crystal, space group, case, method, remark, result
orthorhombic ordered HfPdSi0.5Ge1.5, "Amm2, #38", -, DFT-r2SCAN, -, cell volume per atom 17.1 Å3/atom
hexagonal strontium rhodium tin arsenide (SrRh6Sn3As), "P-6m2, #187", "+2.25% shear, axes [11-20] and [1-100]", DFT-PBEsol, -, density of electronic states g(E) within roughly 0.4 eV on either side of the Fermi level 0.443 states/eV per atom; strain energy per atom 1.703 meV atom⁻¹; shear stress 1.397 GPa
monoclinic Mg2Cd5STe6, "Cm, #8", [010] axis strained uniaxially by +2%, DFT (LDA), -, calculated E_gap 0.77 eV
Ga5As2Sb3, I-4m2, +2.4% uniaxial strain along [110], DFT-HSE06, -, calculated E_gap 0.64 eV
trigonal copper cadmium zinc oxide (CuCdZn2O4), "P3m1, #156", -, DFT-PBEsol, doubtful, cell volume per atom 12.7 Å3/atom
tetragonal Al3N2As, "I-4m2, #119", "(001) plane strained biaxially by +1.5%, remaining dimensions unchanged", PET-OMAD-S (machine-learned potential), without LO-TO splitting, maximum zone-center phonon frequency (no LO-TO splitting) 575 cm⁻¹
tetragonal Zr-Ti-W compound ZrTi2W, "P4/mmm, #123", -, DFT-PBEsol, -, power reflection coefficient at 589 nm 59.31 %; optical constant k at λ = 589 nm 3.672; refractive index at 193 nm 0.853; optical constant k at λ = 193 nm 2.316
VPt7, Fm-3m, at 8 GPa, DFT (LDA), -, density of electronic states g(E) within roughly 0.2 eV on either side of the Fermi level 1.399 states/eV per atom; degree of spin polarisation around E_F 27.04 %; maximum site-projected spin moment 1.028 Bohr magnetons
tetragonal Al-Mo-Rh compound Al5MoRh4, "P4/mmm, #123", -, DFT-PBEsol, -, cell volume per atom 13.5 Å3/atom
K2HfPoO6, Fm-3m, -, SCAN+rVV10, -, cell volume per atom 13.6 Å3/atom
tetragonal K2CAs2, "I4/mmm, #139", -, DFT-PBEsol, -, median ħω of optical transitions 2.585 eV
Ti5C2N3, Immm, -3% biaxial strain in the (001) plane, DFT-r2SCAN, -, longest center-to-vertex distance in the Ti coordination polyhedron 2.150 angstrom; (001) out-of-plane strain 1.736 %